With HSE12s, we obtain for barium carbide (space group C2/c) a calculated band gap of 3.36 eV. Calculations on Sc4AsTe3 (space group Cmmm) with HSE06 yield a calculated band gap of 0.00 eV. With evGW0@r²SCAN, we obtain for ZnBa2O3 (space group Immm) (+1% uniaxial strain along [100]) a calculated band gap of 2.10 eV. Calculations on hexagonal tungsten mononitride (space group P-6m2) (+2.25% shear strain between [0001] and [1-100]) with WC yield a calculated band gap of 0.00 eV. With PBEsol0, we obtain for alpha-zinc pyrovanadate (space group C2/c) a calculated band gap of 4.98 eV. With HSE06, we obtain for Co3W (space group Pm-3n) a calculated band gap of 0.00 eV. Calculations on NbAgRb2O4 (space group I-42m) with PBEsol yield a calculated band gap of 1.65 eV. Calculations on Hf2ZrSnS8 (space group P1) (at 0.5 GPa) with SCAN yield a calculated band gap of 0.88 eV. Calculations on Mn2HfBa3O9 (space group P-3m1) (+4.5% shear strain between [0001] and [11-20]) with DD-r²SCANH yield a calculated band gap of 2.46 eV. Calculations on FeSi2 (space group Cmce) (+3% biaxial strain in the (100) plane, other dimensions held) with PBEsol yield a calculated band gap of 0.60 eV. As measured, unstrained FeSi2 (Cmce) has a band gap of 0.88 eV (thermal gap extrapolated to 0 K, intrinsic resistivity). Calculations on NiIr5 (space group Amm2) (at 8 GPa) with r²SCAN yield a calculated band gap of 0.00 eV. With ωB97X, we obtain for BiAu3Na2RbSb (space group R3m) a calculated band gap of 4.28 eV.